Calculated properties

When cadmium indium telluride (Ama2) is calculated with PBE, the calculated E_gap is 0.33 eV. In experiments on CdIn2Te4 (I-4), the band gap is 1.15 eV (293 K, indirect, unpolarized, optical absorption).